First-principles data

Calculations on CaLaMg₂Ge₂ (P3̄m1, trigonal) with r²SCAN yield a nearest neighbours (Mg–Ge) of 2.69 Å, a nearest neighbours (Ca–Mg) of 3.14 Å and a nearest neighbours (La–Ge) of 3.34 Å.

Calculations on Ta₂FeGa₃ (P6₃/mmc, hexagonal) with r²SCAN yield a states at the Fermi level per eV per atom of its element (Ta 5d) of 0.39, a states at the Fermi level per eV per atom of its element (Fe 3d) of 0.60, a states at the Fermi level per eV per atom of its element (Ga 4s) of 0.009 and a states at the Fermi level per eV per atom of its element (Ga 4p) of 0.079.

Calculations on KTaI₃Cl₃ (R3m, rhombohedral) with r²SCAN shifted to the HSE06 gap with spin–orbit coupling yield a refractive index at long wavelengths of 2.14, an electronic permittivity of 4.57, a refractive index at 589 nm of 2.53, a birefringence at long wavelengths of 0.111, a birefringence at 589 nm of 0.248 and an onset of direct absorption at 1 per μm of 1.74 eV.

With r²SCAN, we obtain for Cu₂AsSe₂S (Cmc2₁, orthorhombic) (remark: metallic, and in good metals electrons carry most of the heat) a bulk over shear modulus of 3.77, a longitudinal sound speed of 3.77 km/s, a transverse sound speed of 1.67 km/s, a mean sound speed of 1.88 km/s, a Debye temperature of 200 K and a minimum lattice thermal conductivity of 0.50 W/(m K).